{"formula": "Ni3Ti2ZrSi3", "sg": "No. 156", "case": "ε_biax = +3% in the (0001) plane", "xc": "HSE06", "computed Eg^dir [eV]": 1.410}
{"formula": "RhAgRb2H6", "sg": "No. 164", "case": "ε_biax = -4.5% in the (0001) plane", "xc": "HSE06", "computed Eg^dir [eV]": 3.435}